First-principles data

crystal  system  functional  result
reactant complex of the gas-phase protolysis Ir(EtCp)(chd) + HCl → Ir(chd)Cl + EtCpH  singlet; EtCpH: 1-ethylcyclopentadiene, chd: 1,3-cyclohexadiene  ωB97X-D3(BJ)  d(Ir–C) for the bond broken by the reaction 2.19 Å; Mayer bond order (MBO) of the Ir–C bond cleaved during the reaction 2.10; d(H–Cl) for the bond broken by the reaction 1.30 Å; Mayer bond order (MBO) of the H–Cl bond cleaved during the reaction 0.90; Ir–Cl distance (bond formed in the reaction) 3.84 Å; Mayer bond order of the new Ir–Cl bond made by the reaction 0.03
transition state of the gas-phase protolysis Ir(EtCp)(chd) + N2H4 → Ir(NH2NH)(chd) + EtCpH  singlet path; EtCpH: 1-ethylcyclopentadiene, chd: 1,3-cyclohexadiene  ωB97X-D3(BJ)  r_Ir–C (breaking bond) 2.24 Å; order of the breaking iridium-carbon bond from Mayer analysis 1.11; r_H–N (breaking bond) 1.38 Å; order of the breaking hydrogen-nitrogen bond from Mayer analysis 0.35; interatomic distance R(Ir-N) of the incipient bond 2.06 Å; Mayer bond order of the forming Ir-N bond 0.70
transition state of the gas-phase ligand exchange Ir(MeCp)(chd) + AlH3 → IrH(chd) + AlH2(MeCp)  singlet path, step 1 of 2; chd: 1,3-cyclohexadiene  ωB97X-D3(BJ)  d(Ir–C) for the bond broken by the reaction 2.17 Å; Mayer bond order (MBO) of the Ir–C bond cleaved during the reaction 1.52; d(Al–H) for the bond broken by the reaction 1.62 Å; Mayer bond order (MBO) of the Al–H bond cleaved during the reaction 0.80; Ir–H distance (bond formed in the reaction) 2.36 Å; Mayer bond order of the new Ir–H bond made by the reaction 0.12
gaseous IrMeCl2  name: dichloro(methyl)iridium  ωB97X-D3(BJ)  Ir–C distance 2.014 Å; center–ligand internuclear distance R(Ir–Cl) 2.194 Å; smallest angle between Ir–C and Ir–Cl bonds at the same Ir atom 96 degrees; ∠(C–Ir–Cl)_max 101 degrees; bond angle ∠(Cl–Ir–Cl) 163 degrees
gas-phase ligand exchange Ir(EtCp)(chd) + Al(CH3)3 → Ir(CH3)(chd) + Al(EtCp)(CH3)2  chd: 1,3-cyclohexadiene  ωB97X-D3(BJ)  Ir–C bond distance (reacting bond, first reactant) 2.19 Å; Ir-C Mayer BO (reacting bond, reactant 1) 2.12; Ir partial charge in the first reactant (Hirshfeld scheme) 0.15 e; d(Al–C) of the reacting bond in the second reactant 1.96 Å; Mayer bond order of the reacting Al-C bond in the second reactant 1.05; net atomic charge of Al in the second reactant from Hirshfeld analysis 0.59 e
gaseous IrMeCl3⁺  singlet, cation of: trichloro(methyl)iridium  ωB97X-D3(BJ)  Ir–C distance 2.032 Å; center–ligand internuclear distance R(Ir–Cl) 2.136 Å; angle subtended at Ir by C and Cl 99 degrees; bond angle ∠(Cl–Ir–Cl) 118 degrees
gaseous IrMeF3⁺  singlet, cation of: trifluoro(methyl)iridium  ωB97X-D3(BJ)  Ir–C distance 2.046 Å; center–ligand internuclear distance R(Ir–F) 1.789 Å; smallest angle between Ir–C and Ir–F bonds at the same Ir atom 94 degrees; ∠(C–Ir–F)_max 95 degrees; smallest angle between two Ir–F bonds at the same Ir atom 119 degrees; maximum bond angle θ(F-Ir-F) 120 degrees
exit-channel complex of the protolysis Ir(CH₂CHCH₂)(CO)₃(g) + HCl(g) → IrCl(CO)₃(g) + CH₃CHCH₂(g)  singlet  ωB97X-D3(BJ)  d(Ir–C) for the bond broken by the reaction 2.15 Å; Mayer bond order (MBO) of the Ir–C bond cleaved during the reaction 1.25; d(H–Cl) for the bond broken by the reaction 3.67 Å; Mayer bond order (MBO) of the H–Cl bond cleaved during the reaction 0.00; Ir–Cl distance (bond formed in the reaction) 2.39 Å; Mayer bond order of the new Ir–Cl bond made by the reaction 0.70
gaseous IrMeF3⁻  triplet, anion of: trifluoro(methyl)iridium  ωB97X-D3(BJ)  Ir–C distance 2.060 Å; shortest Ir–F bond length (central atom to ligand) 1.881 Å; center-to-ligand d_max(Ir–F) 2.018 Å; smallest angle between Ir–C and Ir–F bonds at the same Ir atom 88 degrees; ∠(C–Ir–F)_max 180 degrees; smallest angle between two Ir–F bonds at the same Ir atom 90 degrees
reactant complex of the gas-phase protolysis Ir(EtCp)(cod) + HI → Ir(cod)I + EtCpH  singlet; EtCpH: 1-ethylcyclopentadiene, cod: 1,5-cyclooctadiene  ωB97X-D3(BJ)  d(Ir–C) for the bond broken by the reaction 2.19 Å; Mayer bond order (MBO) of the Ir–C bond cleaved during the reaction 1.96; d(H–I) for the bond broken by the reaction 1.64 Å; Mayer bond order (MBO) of the H–I bond cleaved during the reaction 0.86; Ir–I distance (bond formed in the reaction) 4.14 Å; Mayer bond order of the new Ir–I bond made by the reaction 0.04
gaseous Ir(CO)(NH3)  name: ammine(carbonyl)iridium  ωB97X-D3(BJ)  Ir–C distance 1.818 Å; Ir–N distance 2.155 Å; angle subtended at Ir by C and N 180 degrees
the transition state of the gas-phase protolysis Ir(CH2CHCH2)(CO)3 + HI → IrI(CO)3 + CH3CHCH2  singlet path  ωB97X-D3(BJ)  r_Ir–C (breaking bond) 2.20 Å; order of the breaking iridium-carbon bond from Mayer analysis 0.75; r_H–I (breaking bond) 1.71 Å; order of the breaking hydrogen-iodine bond from Mayer analysis 0.73; interatomic distance R(Ir-I) of the incipient bond 2.79 Å; Mayer bond order of the forming Ir-I bond 0.35
gas-phase protolysis Ir(EtCp)(cod) + HCl → Ir(cod)Cl + EtCpH  EtCpH: 1-ethylcyclopentadiene, cod: 1,5-cyclooctadiene  ωB97X-D3(BJ)  Ir–C bond distance (reacting bond, first reactant) 2.21 Å; Ir-C Mayer BO (reacting bond, reactant 1) 1.95; Ir partial charge in the first reactant (Hirshfeld scheme) 0.19 e; d(H–Cl) of the reacting bond in the second reactant 1.28 Å; Mayer bond order of the reacting H-Cl bond in the second reactant 0.99
gaseous Ir(CO)(PF3)⁺  singlet, cation of: carbonyl(trifluorophosphine)iridium  ωB97X-D3(BJ)  Ir–C distance 1.824 Å; Ir–P distance 2.127 Å; angle subtended at Ir by C and P 88 degrees
gaseous IrMe3  name: trimethyliridium  ωB97X-D3(BJ)  center–ligand internuclear distance R(Ir–C) 1.982 Å; smallest angle between two Ir–C bonds at the same Ir atom 105 degrees; maximum bond angle θ(C-Ir-C) 106 degrees
gaseous Ir(CNMe)⁻  singlet, anion of: (methyl isocyanide)iridium  ωB97X-D3(BJ)  center–ligand internuclear distance R(Ir–C) 1.714 Å
gas-phase protolysis IrCp(CO)2 + HCOOH → Ir(HCOO)(CO)2 + CpH  -  ωB97X-D3(BJ)  Ir–C bond distance (reacting bond, first reactant) 2.24 Å; Ir-C Mayer BO (reacting bond, reactant 1) 1.81; Ir partial charge in the first reactant (Hirshfeld scheme) 0.04 e; d(H–O) of the reacting bond in the second reactant 0.97 Å; Mayer bond order of the reacting H-O bond in the second reactant 0.95
gaseous IrMe  name: methyliridium  ωB97X-D3(BJ)  Ir–C distance 1.993 Å